Computed values

r2SCAN run on ferroelectric LiTaO3 [R3c], Br on O's site finished: Bader charge of the Br atom in charge state +5 = 1.07 e, Bader charge of the Br atom in charge state +3 = 0.26 e, Bader charge of the Br atom in charge state +1 = -0.62 e
r2SCAN run on YAl3N4 [Cm], Br on N's site, an ordered alloy, on the 2a site with 4 Al neighbours at a mean 2.02 Å (remark: this charge state isn't settled) finished: Bader charge of the Br atom in charge state 0 = -0.92 e
r2SCAN run on α-quartz GeO2 [P3121, no. 152], Br dopant on an O site (Br_O) (remark: this charge state isn't settled) finished: Bader charge of the Br atom in charge state +3 = 0.45 e, Bader charge of the Br atom in charge state +1 = -0.42 e, Bader charge of the Br atom in charge state -1 = -0.40 e